DFT results

rhombohedral perovskite lanthanum aluminate, complex formed by an oxygen vacancy and an oxygen vacancy, charge state 0; r²SCAN (remark: the vacancy's electrons may be shared out unevenly); net atomic charge from Bader analysis for one Al atom 1.3 Å from the center of the defect: 1.17 e; mean Bader charge per atom for 2 La atoms lying 2.3 Å from the defect center: 1.94 e; net atomic charge from Bader analysis for one O atom 2.3 Å from the center of the defect: -1.59 e; net atomic charge from Bader analysis for one O atom 2.8 Å from the center of the defect: -1.58 e; net atomic charge from Bader analysis for one Al atom 3.0 Å from the center of the defect: 2.21 e; mean Bader charge per atom for 2 O atoms lying 3.0 Å from the defect center: -1.58 e